lone Mo adatom on the Pb-alloyed Al(111) surface, with Pb in 25% of top-layer sites; DFT-PBEsol (remark: not checked against measurements; the adatom is metastable, as it's lower once it enters or rearranges the surface; functionals disagree on its spin; the added element's arrangement is assumed); adatom migration barrier for hopping in the most favorable direction: 0.744 eV
a single Cr adatom on W(100); r²SCAN+rVV10 (remark: this method missed its lab check on barriers; functionals disagree on its spin; the slab's magnetism may be an artefact); adatom migration barrier for hopping in the most favorable direction: 0.707 eV; E_d (hopping, second easiest direction): 0.885 eV; E_a (exchange mechanism, adatom with surface atom): 1.698 eV
a single W adatom on Ru(0001) with Zn in a quarter of its top layer; RPBE (remark: not checked against measurements; the added element's arrangement is assumed); adatom migration barrier for hopping in the most favorable direction: 1.752 eV